DFT results

Q: What does r2SCAN give for Sc₆CS₂ (P2₁/c)?
A: The mean Bader basin volume (Sc) is 15.5 Å³, the mean Bader basin volume (C) is 18.3 Å³ and the mean Bader basin volume (S) is 25.8 Å³.

Task: estimate the r2SCAN result for iron nickel phosphide (FeNi₁₄P) (P4/mmm).
Answer: mean Bader basin volume (Fe) 9.9 Å³, mean Bader basin volume (Ni) 10.4 Å³ and mean Bader basin volume (P) 12.9 Å³

Q: What does r2SCAN+U give for Mn₃Sr₄O₈Cl₂ (I4/mmm)?
A: The mean Bader basin volume (Sr) is 15.9 Å³, the mean Bader basin volume (Mn) is 7.7 Å³, the mean Bader basin volume (O) is 12.4 Å³ and the mean Bader basin volume (Cl) is 27.8 Å³.

Q: What does r2SCAN+rVV10 give for nickel thiocyanate (C2/m)?
A: The mean Bader basin volume (Ni) is 9.9 Å³, the mean Bader basin volume (C) is 9.5 Å³, the mean Bader basin volume (N) is 17.0 Å³ and the mean Bader basin volume (S) is 23.3 Å³.

Q: What does r2SCAN give for the Sr-Ag-Ga compound SrAg₂Ga₃ (Cmcm)?
A: The mean Bader basin volume (Sr) is 20.7 Å³, the mean Bader basin volume (Ag) is 21.4 Å³ and the mean Bader basin volume (Ga) is 20.7 Å³.

Q: What does r2SCAN+U give for cesium sodium plutonium chloride (Cs₃Na₂PuCl₉) (P-3m1)?
A: The mean Bader basin volume (Cs) is 40.5 Å³, the mean Bader basin volume (Na) is 9.1 Å³, the mean Bader basin volume (Pu) is 17.8 Å³ and the mean Bader basin volume (Cl) is 35.7 Å³.

Task: estimate the r2SCAN+rVV10 result for CuPO3 (Pbcm).
Answer: mean Bader basin volume (Cu) 16.7 Å³, mean Bader basin volume (P) 2.8 Å³ and mean Bader basin volume (O) 14.6 Å³

Task: estimate the r2SCAN result for the Zr-Ni compound ZrNi₂ (Cmcm).
Answer: mean Bader basin volume (Zr) 13.6 Å³ and mean Bader basin volume (Ni) 14.4 Å³